A surface Hf atom (bonded to 5 O, and to O of the adsorbate; 1.9 Å below the adsorbate-free surface's top heavy atom) beside reacted EtOH (split into C2H5O (on Hf) and H (on O)) on bare, unpassivated amorphous HfO2 (coverage 0.84 per nm²) was studied in r²SCAN ΔSCF on r²SCAN+rVV10 geometries (remark: its lab check passed, but had no case like this; one small patch, and a learned potential made the glass; its calibration, in a metal, may not carry over; other products may be lower; less sure for a transition metal in a compound), where its Hf 4f7/2 BE (vs. E_vac of the adsorbate-free surface, one-point calibration to experiment) equals 21.59 eV.